First-principles data

At the RPBE at r2SCAN's lattice level, a titanium-on-silicon substitution adjacent to interstitial carbon in 4H-silicon carbide (4H polytype, charge -2, Cs symmetry, local vibrational mode: the highest of 2, mainly a stretch of C-C) shows a harmonic vibrational frequency of 1322 cm-1.